Task: estimate the DFT-PBEsol result for AlBi₂S₄Cl [C2/m, monoclinic].
Answer: direction-averaged hole mass m_h (harmonic mean) 0.620 m_e, VRH shear modulus G 16.89 GPa, modulus of elasticity (Hill average) 41.67 GPa, ν (Hill average) 0.233 and v_L (polycrystal) 2.919 km s⁻¹

Q: What does r²SCAN+D3(BJ) give for C₄H₄N₆S₂ [C2/c, monoclinic] (at a pressure of 4 GPa) (remark: without LO-TO splitting)?
A: The ω_max(Γ) is 3267 cm^-1.

Task: estimate the DFT-HSE06 result for AuPF6 [Fm-3m] (remark: doubtful: it includes the strain energy of another functional's geometry).
Answer: formation energy from the elements -2.12 eV per atom

Task: estimate the DFT-r2SCAN result for AuNi₂La₂ [Cmmm, orthorhombic] ((001) in-plane biaxial strain of -1.6%).
Answer: DOS within ~0.2 eV of E_F 0.766 states/eV per atom, elastic strain energy 4.034 meV atom⁻¹ and avg. in-plane stress (+ = tension) -1.944 GPa

Task: estimate the DFT-HSE06 result for CsScSe2 [Immm] (at 8 GPa).
Answer: length of lattice vector a 6.244 angstrom, lattice parameter b 7.012 angstrom, length of lattice vector c 10.44 angstrom, ρ_calc 4.878 g/cm3, average nearest-neighbor distance 2.731 angstrom and ⟨d_NN⟩ (Sc site, 4-fold coordination) 2.496 angstrom

Q: What does DFT-HSE06 give for Cr₂CoSe₄ [C2/m, monoclinic] ((001) in-plane biaxial strain of +3%)?
A: The calculated band gap is 0.00 eV.

Task: estimate the MACE-MPA-0 (machine-learned potential) result for Ga₂Hg₂Sr [P4/nmm, tetragonal].
Answer: formation energy from the elements -0.33 eV per atom

Q: What does DFT-PBEsol give for CoLaSi [P4/nmm, tetragonal]?
A: The net magnetic moment μ is 0.10 μB per atom.

Task: estimate the DFT-r2SCAN result for In₂Te [Fmm2, orthorhombic] (strained +1.8% in shear between [100] and [010]).
Answer: DOS within ~0.2 eV of E_F 0.285 states/eV per atom, average Fermi velocity 6.995 10⁵ m/s, elastic strain energy 0.749 meV atom⁻¹ and shear stress 0.398 GPa

Task: estimate the DFT-r2SCAN result for HfTa₃O₈ [I4/mmm, tetragonal].
Answer: atomic volume 10.4 Å3/atom

Q: What does DFT-PBEsol give for In₄C₃ [R3̄m, rhombohedral]?
A: The DOS within ~0.2 eV of E_F is 0.051 states/eV per atom.

Task: estimate the BEEF-vdW result for IrGe₂ [Fm3̄m, cubic].
Answer: C44 24.49 GPa, ν (Hill average) 0.417, v_L (polycrystal) 3.922 km s⁻¹, shear sound speed (polycrystalline) 1.479 km s⁻¹ and Debye temperature from elastic constants 190.6 K

Q: What does DFT-HSE06 give for TaP [Fm3̄m, cubic]?
A: The formation energy from the elements is -0.48 eV per atom.

Q: What does DFT-HSE06 give for Cu4Al5 [P-1]?
A: The formation energy from the elements is -0.10 eV per atom.

Task: estimate the AM05 result for Cu₂YAl [Fm3̄m, cubic].
Answer: DOS within ~0.2 eV of E_F 0.375 states/eV per atom and average Fermi velocity 6.151 10⁵ m/s

Q: What does RPA@r²SCAN give for CrNb₃ [Immm, orthorhombic]?
A: The formation energy from the elements is 0.06 eV per atom.

Task: estimate the DFT-PBEsol result for Zn₂Ni₉Fe [P4/mmm, tetragonal] ((001) in-plane biaxial strain of -1%).
Answer: DOS within ~0.4 eV of E_F 1.061 states/eV per atom, degree of spin polarisation around E_F -31.68 %, maximum atom-resolved spin moment 2.614 μB, elastic strain energy 1.561 meV atom⁻¹ and avg. in-plane stress (+ = tension) -2.382 GPa

Q: What does AM05 give for In₂Cu₂NiAuTa₂ [P4̄m2, tetragonal]?
A: The calculated band gap is 0.00 eV.

Task: estimate the DFT-PBEsol result for ZnPbHg6Se8 [Pm].
Answer: R at 589 nm 31.41 %, refractive index at 589 nm 3.286, optical constant k at λ = 589 nm 0.890, refractive index at 193 nm 1.833 and optical constant k at λ = 193 nm 1.953

Q: What does PET-MAD-S 1.6 (machine-learned potential) give for Zn₅Cd₂S₄Se₃ [R3m, rhombohedral]?
A: The atomic volume is 22.5 Å3/atom.

Q: What does vdW-DF give for AlRh₃ [Pmmn, orthorhombic]?
A: The DOS within ~0.2 eV of E_F is 0.879 states/eV per atom.

Task: estimate the DFT-PBEsol result for Mn5Zn [Cmmm].
Answer: formation energy from the elements 0.05 eV per atom

Q: What does DFT-r2SCAN give for AgNi₆Ir [P4/mmm, tetragonal]?
A: The DOS within ~0.2 eV of E_F is 0.943 states/eV per atom, the degree of spin polarisation around E_F is -62.02 % and the maximum atom-resolved spin moment is 0.937 μB.

Q: What does PET-OMat-S (machine-learned potential) give for GaNaTe₂ [P4̄m2, tetragonal] ((001) in-plane biaxial strain of +0.5%)?
A: The elastic strain energy is 0.239 meV atom⁻¹ and the avg. in-plane stress (+ = tension) is 0.214 GPa.